Simulation summary

Within r²SCAN+rVV10, a free-standing (001) film of 6 cation layers cut from monoclinic (P21/c) ZrO2 (at +3% biaxial strain, bare) (remark: not checked against measurements) is found to have an in-plane normal stress of the equally strained bulk along the 5.28 Å lattice vector (positive in tension) of 10.44 GPa, an in-plane normal stress of the equally strained bulk transverse to the 5.28 Å lattice vector (positive in tension) of 12.40 GPa, a magnitude of the in-plane shear stress along the 5.28 Å cell edge in the bulk crystal at the same strain of 0.00 GPa, a longitudinal surface stress along the 5.28 Å edge of the surface cell (negative if compressive) of -0.50 N/m, a surface stress component perpendicular to the 5.28 Å axis (positive in tension) of -0.47 N/m and a magnitude of the surface shear stress along the 5.28 Å cell edge of 4.46 N/m.